Simulation summary

Crystal	Symmetry	Functional	Remark	Energy of mixing from Ti2CoPd and Ti2NiPd in the P4/mmm structure [meV/atom]
Ti6Co2NiPd3	Cmmm	DFT-PBEsol	doubtful: the cell and its end members may not have kept one structure	1.605